Zr2VMo2Ir [Cmcm]
functional: DFT (r2SCAN)
average nearest-neighbor distance around Mo (CN = 6): 2.638 Å

Mo2HfTaC2N2 [C2/m]
functional: DFT (r2SCAN)
average nearest-neighbor distance around Mo (CN = 6): 2.221 Å